Simulation summary

Al(Me-amd)Cl2 adsorbed on Al-terminated θ-CuAl2(001), Me-amd: N,N'-dimethylacetamidinate
functional: rev-vdW-DF2
remark: this method missed its lab check on binding energies
harmonic free energy of adsorption at 10 Pa (300 °C): 0.14 eV

Al(N(CH<sub>3</sub>)<sub>2</sub>)2Cl/NiAl(100) (Al-terminated)
functional: r2SCAN+rVV10//rev-vdW-DF2
remark: the same calculation in rev-vdW-DF2 missed its lab check on binding energies
harmonic free energy of adsorption at 10 Pa (200 °C): -2.22 eV
harmonic free energy of adsorption at 10 Pa (300 °C): -1.89 eV
harmonic free energy of adsorption at 10 Pa (400 °C): -1.57 eV

Al(CH<sub>3</sub>CH(CH<sub>2</sub>)CH<sub>3</sub>)2(CH<sub>2</sub>CHCH<sub>2</sub>) adsorbed on Al-terminated Ni<sub>2</sub>Al<sub>3</sub>(10-11)
functional: RPBE//rev-vdW-DF2
remark: the same calculation in rev-vdW-DF2 missed its lab check on binding energies; some starts fell apart, so it may be short-lived
harmonic free energy of adsorption at 10 Pa (200 °C): 0.69 eV
harmonic free energy of adsorption at 10 Pa (300 °C): 1.01 eV
harmonic free energy of adsorption at 10 Pa (400 °C): 1.32 eV

Ir(CH2CHCH2)3 adsorbed on Ir(100)
functional: rev-vdW-DF2
remark: this method missed its lab check on binding energies
harmonic free energy of adsorption at 10 Pa (200 °C): -0.44 eV
harmonic free energy of adsorption at 10 Pa (300 °C): -0.15 eV
harmonic free energy of adsorption at 10 Pa (400 °C): 0.13 eV

surface-bound SiH<sub>4</sub> on (210)-oriented HfSi (silicon termination, axial lengths b < c < a)
functional: r2SCAN+rVV10//rev-vdW-DF2
remark: the same calculation in rev-vdW-DF2 missed its lab check on binding energies
harmonic free energy of adsorption at 10 Pa (200 °C): -0.13 eV
harmonic free energy of adsorption at 10 Pa (300 °C): 0.11 eV
harmonic free energy of adsorption at 10 Pa (400 °C): 0.35 eV

Al(CH3CH(CH2)CH3)2(CH3) adsorbed on Al-terminated D023-ZrAl3(110)
functional: optB88-vdW//rev-vdW-DF2
remark: the same calculation in rev-vdW-DF2 missed its lab check on binding energies; some starts fell apart, so it may be short-lived
harmonic free energy of adsorption at 10 Pa (200 °C): 0.10 eV
harmonic free energy of adsorption at 10 Pa (300 °C): 0.42 eV
harmonic free energy of adsorption at 10 Pa (400 °C): 0.73 eV

RuF4 adsorbate on the Al/Ru-terminated RuAl(110) facet
functional: r2SCAN+rVV10//rev-vdW-DF2
remark: the same calculation in rev-vdW-DF2 missed its lab check on binding energies; the energy of spin polarization is rev-vdW-DF2's; some starts fell apart, so it may be short-lived; the slab's lower magnetic state isn't used
harmonic free energy of adsorption at 10 Pa (200 °C): -3.63 eV
harmonic free energy of adsorption at 10 Pa (300 °C): -3.33 eV
harmonic free energy of adsorption at 10 Pa (400 °C): -3.04 eV

Al(Me-amd)Cl2 adsorbed on Al/Cu-terminated η2-CuAl(001) (axes b < c < a), Me-amd: N,N'-dimethylacetamidinate
functional: optB88-vdW//rev-vdW-DF2
remark: the same calculation in rev-vdW-DF2 missed its lab check on binding energies
harmonic free energy of adsorption at 10 Pa (200 °C): -0.58 eV
harmonic free energy of adsorption at 10 Pa (300 °C): -0.26 eV
harmonic free energy of adsorption at 10 Pa (400 °C): 0.06 eV

SiH3N(C(CH3)(NCH(CH3)2))(CH(CH3)2) adsorbed on Ni/Si-terminated NiSi(010) (axes b < a < c)
functional: rev-vdW-DF2
remark: this method missed its lab check on binding energies; a lower, chelated state may have been missed
harmonic free energy of adsorption at 10 Pa (200 °C): -0.67 eV
harmonic free energy of adsorption at 10 Pa (300 °C): -0.32 eV
harmonic free energy of adsorption at 10 Pa (400 °C): 0.02 eV